Calculated properties

We ran r2SCAN on an In atom (bonded to 4 O and 1 H; to 4 O without the defect; 1.97 Å from the defect) at an O vacancy holding two H (charge +2; as one H on metal and a hydroxyl; the missing O was bonded to 3 In and 1 Zn; nearest metals In at 1.9 Å, In at 2.3 Å, Zn at 2.6 Å, In at 2.8 Å and In at 3.4 Å) in amorphous multicomponent oxide with In, Ga and Zn cations in a mole ratio of 10:1:1 (remark: not checked against measurements; a learned potential made the glass; without the cell's charged background, about 0.2 eV higher per unit of positive charge; with the core hole its sign may differ) and found that its initial-state In 1s core-level binding energy shift relative to the In average in the defect-free film is 0.25 eV and its defect-induced initial-state shift in the In 1s binding energy of the same atom is 0.20 eV.